DFT results

hydroxylated α-Al2O3(0001), with 15.3 bridging OH per nm², reaction O-H* + Ti(C5Me5)(OMe)3 → O-Ti(C5Me5)(OMe)2* + MeOH (first ligand exchange), 1.37 nm² cell
functional: r2SCAN+rVV10
remark: this method missed its lab check on barriers; other bonds change too
reverse activation energy relative to the adsorbed products: 1.00 eV

hydroxylated monoclinic ZrO2(-111), with 4.5 bridging OH per nm², reaction OH* + CF3COOH → O2CCF3* + H2O (surface group's replacement), 1.33 nm² cell
functional: rev-vdW-DF2//r2SCAN+rVV10
remark: not checked against measurements; a barrierless path may exist; a higher saddle may lie on the way; a lower path may exist; the product isn't quite the equation's; the saddle covers only a later part of the step; the saddle covers only part of the step
reverse activation energy from the adsorbed products: 0.25 eV

chlorine-terminated Ge(111) surface, reaction PH3(g) + Cl* → PH2* + HCl(g) (exchange with a surface group; the two bonds swap partners) at a surface Ge atom, A = 1.25 nm² per surface cell
functional: r2SCAN+rVV10
remark: not checked against measurements; a higher saddle may lie on the way; the saddle covers only a later part of the step; the saddle covers only part of the step
reverse activation energy from the adsorbed products: 1.27 eV

AlN(10-10) clean surface, reaction N2H4(g) → NH2* + NH2* (dissociative adsorption; NH2 goes to the Al atom and NH2 to the N atom) at two bonded surface atoms (bare Al and bare N), A = 1.23 nm² per surface cell
functional: RPBE//r2SCAN+rVV10
remark: r2SCAN+rVV10 missed its lab check on barriers; a lower path may exist; a spin crossing wasn't calculated; one fragment hasn't reached its own site; other bonds change too
reverse activation barrier Ea(rev): 1.10 eV

bare α-quartz SiO2(0001), closed by siloxane bridges, etch step (*O)2SiF2 + HF(g) + NH3(g) → (*O)SiF3 + *OH + NH3(g) (HF breaking the Si-O back bond, with NH3 as the proton's relay; once the site has reacted with 2 HF), 1.44 nm² cell
functional: r2SCAN+rVV10
remark: this method missed its lab check on barriers; a barrierless path may exist; a higher saddle may lie on the way; the saddle covers only a later part of the step; the saddle covers only part of the step
reverse activation energy relative to the adsorbed products: 0.07 eV

regular N atom near the interface of nitrided SiO2 on the polar faces of 4H-SiC, 1.0 Å into the 4H-SiC from interface 2, the C face, (000-1), of 4H-SiC against nitrided SiO2, total charge +1, reaction: H in a bond of the channel → H on the interface's N
functional: HISS
remark: one path at one site in one model; not checked against measurements
backward barrier: 0.96 eV

bare Cu(111), reaction RuO4 → RuO3* + O* (dissociative adsorption), 0.88 nm² cell
functional: rev-vdW-DF2//r2SCAN+rVV10
remark: r2SCAN+rVV10 missed its lab check on barriers; a higher saddle may lie on the way; a structure isn't fully relaxed; the saddle covers only a later part of the step; the saddle covers only part of the step
reverse activation barrier Ea(rev): 0.14 eV